DFT results

DFT (r2SCAN) run on Mg2Ir5AlB2 [P4/mbm, #127], (110) slab, outermost layer a half-occupied layer of Al, subsurface MgIr2 finished: directionally averaged tensile surface stress = 1.7 N/m
DFT (r2SCAN) run on Fe3SnGe [R-3m, #166], (0001) slab, outermost layer a half-occupied layer of Sn, subsurface Fe3Ge finished: directionally averaged tensile surface stress = 1.9 N/m
DFT (r2SCAN) run on L21 ScPt2In, (110) slab, outermost layer ScPt2In, subsurface ScPt2In finished: directionally averaged tensile surface stress = 2.8 N/m
DFT (r2SCAN) run on BaNi2S4 [P21/m, #11], (001) slab, outermost layer Ba (out of BaS), subsurface S (out of BaS) and S finished: directionally averaged tensile surface stress = 0.2 N/m
r2SCAN+rVV10 run on C7H7KO6S [P-1, #2], (001) slab, outermost layer 2 O, subsurface K finished: directionally averaged tensile surface stress = 0.2 N/m
DFT (r2SCAN) run on La3Ag2In4 [C2/m, #12], (20-1) slab, outermost layer a half-occupied layer of La, subsurface Ag finished: directionally averaged tensile surface stress = 0.7 N/m
r2SCAN+rVV10 run on K2NiF4-type Rb2CdCl4, (110) slab, outermost layer a half-occupied layer of Cl, subsurface Rb2CdCl2 finished: directionally averaged tensile surface stress = 0.3 N/m
r2SCAN+U run on Ni3Mo2O8(SeO3) [P-1, #2], (010) slab, outermost layer Ni3O8, subsurface 2 Mo finished: directionally averaged tensile surface stress = 2.8 N/m
DFT (r2SCAN) run on Bi6IrO12 [R-3], (11-20) surface, ending in Bi over O and BiO finished: directionally averaged tensile surface stress = 0.4 N/m
DFT (r2SCAN) run on YGe2 [Cmmm], (010) surface, ending in Ge over Y, Ge and Ge finished: directionally averaged tensile surface stress = 2.0 N/m
DFT (r2SCAN) run on LaIrSi [P213, #198], (100) slab, outermost layer Si, subsurface La finished: directionally averaged tensile surface stress = 1.1 N/m
r2SCAN+U run on FeMoO4 [P2/c, #13], (010) slab, outermost layer 2 O, subsurface Mo finished: directionally averaged tensile surface stress = -0.1 N/m
DFT (r2SCAN) run on Hf2N [Pnnm, #58], (010) slab, outermost layer Hf, subsurface N finished: directionally averaged tensile surface stress = 3.5 N/m
r2SCAN+rVV10 run on In2TeSe4 [I4/m, #87], (110) slab, outermost layer a half-occupied layer of Te, subsurface Se finished: directionally averaged tensile surface stress = 0.0 N/m
DFT (r2SCAN) run on CoNi4 [R-3m], (0001) surface, ending in Ni over Ni and Co finished: directionally averaged tensile surface stress = 2.3 N/m
DFT (r2SCAN) run on ScGe2 [Cmcm, #63], (021) slab, outermost layer Ge, subsurface Ge and Sc finished: directionally averaged tensile surface stress = 1.5 N/m
DFT (r2SCAN) run on PuMoB4 [Pbam, #55], (100) slab, outermost layer B (out of PuMoB2), subsurface B, PuMoB (out of PuMoB2) and B finished: directionally averaged tensile surface stress = 0.8 N/m
DFT (r2SCAN) run on PtCuSn2 [P-3m1, #164], (0001) slab, outermost layer a half-occupied layer of Cu, subsurface Sn finished: directionally averaged tensile surface stress = 1.3 N/m
DFT (r2SCAN) run on UO2(IO3)2 [P21/c, #14], (010) slab, outermost layer O, subsurface I finished: directionally averaged tensile surface stress = 0.0 N/m
DFT (r2SCAN) run on ScZrIn2 [P4/mmm, #123], (102) slab, outermost layer ScZrIn2, subsurface ScZrIn2 finished: directionally averaged tensile surface stress = 1.4 N/m
DFT (r2SCAN) run on NdPS [Pnma, #62], (100) slab, outermost layer P, subsurface NdS (remark: 4f levels left out) finished: directionally averaged tensile surface stress = 0.5 N/m
r2SCAN+rVV10 run on SiTe2 [Ibam, #72], (010) slab, outermost layer Te, subsurface Si finished: directionally averaged tensile surface stress = 0.0 N/m
r2SCAN+rVV10 run on HgCdSe2 [Pmn21], (100) surface, ending in HgCdSe2 over HgCdSe2 finished: directionally averaged tensile surface stress = 0.3 N/m
DFT (r2SCAN) run on Zr5GeSb3 [P63/mcm, #193], (10-10) slab, outermost layer Sb, subsurface Zr finished: directionally averaged tensile surface stress = 2.5 N/m